When one impact of a neutral 50 eV Ar atom on monolayer MoS2 (impact at 75° to the surface normal on a slab at 0 K, incoming line at perpendicular distances of 1.74 and 1.81 Å from two uppermost S atoms, depth positive below the highest host atom and negative above) is calculated with r²SCAN molecular dynamics (remark: one trajectory, not a mean), the kinetic energy of the impinging particle at a simulation time of 125.6 fs is 46.74 eV.

When one impact of a neutral 50 eV Ar atom on F-bearing amorphous SiO2, rearranged (perpendicular incidence, target point 0.1 Å from the highest Si, line 0.89 Å from F lying 0.8 Å above the top and 0.10 Å from Si lying 0.4 Å below the top, substrate at 0 K, depth zero at the host's highest atom and negative above it) is calculated with r²SCAN molecular dynamics (remark: one trajectory, not a mean; a learned potential made the glass), the kinetic energy of the impinging particle at a simulation time of 0.8 fs is 50.01 eV, the kinetic energy of the impinging particle at a simulation time of 5 fs is 49.89 eV, the kinetic energy of the impinging particle at a simulation time of 9.2 fs is 48.37 eV, the kinetic energy of the impinging particle at a simulation time of 13.6 fs is 39.47 eV, the kinetic energy of the impinging particle at a simulation time of 18.7 fs is 25.36 eV and the kinetic energy of the impinging particle at a simulation time of 24.7 fs is 11.44 eV.

When one impact of a neutral 25 eV Kr atom on (2×1)-reconstructed Si0.5Ge0.5(100) surface with every dimer atom capped by a single Cl (at normal incidence onto a 0 K slab, aimed 0.1 Å from the highest Si, flight line 0.64 Å from Cl (1.9 Å above the top) and 0.10 Å from Si (at the top), depth below the top host atom, heights above it negative) is calculated with r²SCAN molecular dynamics (remark: one trajectory, not a mean), the kinetic energy of the impinging particle at a simulation time of 57.8 fs is 5.47 eV, the kinetic energy of the impinging particle at a simulation time of 76.2 fs is 4.34 eV, the kinetic energy of the impinging particle at a simulation time of 132.5 fs is 0.75 eV, the kinetic energy of the impinging particle at a simulation time of 216.5 fs is 0.85 eV, the kinetic energy of the impinging particle at a simulation time of 258.5 fs is 1.04 eV and the kinetic energy of the impinging particle at a simulation time of 336.5 fs is 1.16 eV.

We ran r²SCAN molecular dynamics on one impact of a neutral 75 eV Ar atom on Si(100)-(2×1), with one F on each dimer atom (incident along the normal, aimed at a point 0.1 Å from the middle of the widest gap between the top atoms, on a line that passes 1.89 Å from Si 1.2 Å below the top and 0.15 Å from Si 2.5 Å below the top, slab at 0 K, depths below the host's highest atom, negative above it) (remark: one trajectory, not a mean) and found that its kinetic energy of the impinging particle at a simulation time of 0.7 fs is 75.03 eV, its kinetic energy of the impinging particle at a simulation time of 4.1 fs is 75.00 eV, its kinetic energy of the impinging particle at a simulation time of 7.5 fs is 74.90 eV, its kinetic energy of the impinging particle at a simulation time of 10.9 fs is 74.80 eV, its kinetic energy of the impinging particle at a simulation time of 14.4 fs is 74.30 eV and its kinetic energy of the impinging particle at a simulation time of 17.8 fs is 72.07 eV.

We ran r²SCAN molecular dynamics on one impact of a neutral 25 eV F atom on clean Cu(111) surface (normal incidence, impact parameters 0.71 and 1.90 Å to two top-layer Cu atoms, slab at 0 K, depth measured from the topmost host atom, positive inward) (remark: one trajectory, not a mean) and found that its kinetic energy of the impinging particle at a simulation time of 23.3 fs is 9.13 eV, its kinetic energy of the impinging particle at a simulation time of 29.8 fs is 10.47 eV, its kinetic energy of the impinging particle at a simulation time of 41.6 fs is 11.06 eV, its kinetic energy of the impinging particle at a simulation time of 53.7 fs is 10.11 eV, its kinetic energy of the impinging particle at a simulation time of 66.5 fs is 8.94 eV and its kinetic energy of the impinging particle at a simulation time of 80 fs is 8.28 eV.

When one impact of a neutral 50 eV Ar atom on clean W(110) surface (impact at 55° to the surface normal on a slab at 0 K, incoming line at perpendicular distances of 1.28 and 1.59 Å from two uppermost W atoms, depth positive below the highest host atom and negative above) is calculated with r²SCAN molecular dynamics (remark: one trajectory, not a mean), the kinetic energy of the impinging particle at a simulation time of 26 fs is 47.66 eV, the kinetic energy of the impinging particle at a simulation time of 30.4 fs is 41.01 eV, the kinetic energy of the impinging particle at a simulation time of 33.3 fs is 35.29 eV, the kinetic energy of the impinging particle at a simulation time of 44.7 fs is 41.63 eV, the kinetic energy of the impinging particle at a simulation time of 62.7 fs is 44.14 eV and the kinetic energy of the impinging particle at a simulation time of 84.8 fs is 45.05 eV.

When one impact of a neutral 15 eV Ar atom on bare amorphous Al2O3 (target at 0 K, bombarded at normal incidence, line of incidence 0.79 Å from O (0.6 Å below the surface) and 0.88 Å from Al (1.2 Å below), depth zero at the highest host atom, negative on the vacuum side) is calculated with r²SCAN molecular dynamics (remark: the total energy wasn't well conserved; one trajectory, not a mean; a learned potential made the glass), the kinetic energy of the impinging particle at a simulation time of 70.8 fs is 1.51 eV, the kinetic energy of the impinging particle at a simulation time of 93.1 fs is 1.57 eV and the kinetic energy of the impinging particle at a simulation time of 117.1 fs is 1.56 eV.

When one impact of a neutral 5 eV O atom on amorphous Si3N4 bearing fluorine and NH in a rearranged geometry (perpendicular incidence, target point 0.1 Å from the highest Si, line 0.69 Å from F lying 0.6 Å above the top and 0.10 Å from Si lying 0.8 Å below the top, substrate at 0 K, depth zero at the host's highest atom and negative above it) is calculated with r²SCAN molecular dynamics (remark: the total energy wasn't well conserved; one trajectory, not a mean; a learned potential made the glass), the kinetic energy of the impinging particle at a simulation time of 1.2 fs is 5.02 eV, the kinetic energy of the impinging particle at a simulation time of 9.3 fs is 4.96 eV, the kinetic energy of the impinging particle at a simulation time of 17.4 fs is 3.79 eV, the kinetic energy of the impinging particle at a simulation time of 29.9 fs is 1.72 eV, the kinetic energy of the impinging particle at a simulation time of 44.9 fs is 1.67 eV and the kinetic energy of the impinging particle at a simulation time of 56.9 fs is 2.88 eV.